Calculated properties

Calculations on the band of the symmetric Si-N stretch of N bonded to two C and Si (one mode per cell) at the reacting site after the step O-H* + SiMe2(NMe2)2 → O-SiMe(NMe2)2* + CH4 on α-cristobalite SiO2(101) slab bearing 4.9 single silanols (≡Si-OH) per square nanometer of surface (computational cell 1.6 nm² in area) with rev-vdW-DF2 (remark: the product may have lower forms) yield an average interatomic distance in the bonds that stretch of 1.752 angstrom.
With PBEsol, we obtain for the band of the symmetric C-H stretch of CH3 bonded to C (one mode per cell) at the reacting site after the step Si-H* + Si(nPr)(OMe)3 → Si-Si(nPr)(OMe)2* + MeOH on H-saturated Si(100)-2×1 (two H per dimer, one on each Si) (computational cell 1.2 nm² in area) (remark: the product may have lower forms) an average interatomic distance in the bonds that stretch of 1.104 angstrom.
With rev-vdW-DF2, we obtain for the band of the Al-O stretch of OH bonded to two Al (mixed with the bend of OH bonded to two Al; 2 modes per cell) at the reacting site after the step O-H* + O-MoF5* → (O)2MoF4* + HF (earlier: MoF6 binds at O-H and loses F as HF) on hydroxylated α-Al2O3(0001), with 15.3 bridging OH per nm² (1.4 nm² cell) (remark: the product may have lower forms) an average interatomic distance in the bonds that stretch of 1.805 angstrom.
With HSE06-D3(BJ), we obtain for the band of the symmetric N-H stretch of hydrogen-bonded NH2 bonded to Si (6 modes per cell) on (10-10) surface of β-Si3N4 bearing 4.5 NH2 and 4.5 NH per square nanometer (computational cell 1.3 nm² in area) an average interatomic distance in the bonds that stretch of 1.015 angstrom.